Calculated properties

r2SCAN meta-GGA run on Sc4InBiO (space group P2_1/m), Sb replacing Sc (site 1 of 3), substituted fraction x = 1/16 finished: energy of substitution = 1.37 eV
DFT-LDA run on ZrPdSb (space group Pnma), neutral antisite Zr on the Pd sublattice, 24 atoms per supercell finished: N(E) within ~0.4 eV of E_F = 0.598 states/eV per atom
DFT-LDA run on H2MnAsO5 (space group C2/c) (remark: not the ground state) finished: calculated width of the largest electronic gap close to E_F = 0.617 eV, calculated energy gap between occupied and unoccupied states = 0.617 eV
PBEsol+U+SOC run on Ba2Sr2Zn, (001)-cut slab, ca. 13 Å thick, in the ordered crystal's own setting, outermost Sr sites occupied by Eu finished: workfunction = 2.47 eV